Calculated properties

HFeO2 (Cm) by PBEsol -> maximum spin magnetic moment on a single atom 3.684 Bohr magnetons [observed: HFeO2 (α (goethite), Pnma): ordered moment = 4 μB (for Fe)]
FeS (P63/mmc) by LDA (remark: doubtful) -> maximum spin magnetic moment on a single atom 0.000 Bohr magnetons [observed: FeS (hexagonal): ordered moment = 4 μB (for Fe, neutron diffraction)]